| crystal | symmetry | case | method | remark | result |
|---|---|---|---|---|---|
| Al2 In2 N1 P3 | P3m1, trigonal | - | GFN1-xTB (tight binding) | doubtful: the cell is unstable against strain in DFT | Hill-averaged shear modulus GH 18.56 GPa; modulus of elasticity (Hill average) 51.11 GPa; elastic stiffness coefficient c11 99.20 GPa; elastic stiffness coefficient c12 58.44 GPa; elastic stiffness coefficient c13 45.02 GPa; elastic stiffness coefficient c33 127.1 GPa |
| Al1 Pd3 | Pm-3m, cubic | - | r2SCAN+SOC | - | N(E) within ~0.2 eV of EF 0.738 states/eV per atom |
| Ba1 Mg4 O6 Sr1 | C2/m, monoclinic | - | PET-OMat-S (machine-learned potential) | - | compression modulus 109 GPa |
| MoP2 | C2/m | -2.4% uniaxial strain along [001] | r2SCAN+SOC | - | N(E) within ~0.2 eV of EF 0.267 states/eV per atom; strain energy per atom 8.651 meV per atom; axial stress under uniaxial loading (tensile positive) -7.447 GPa |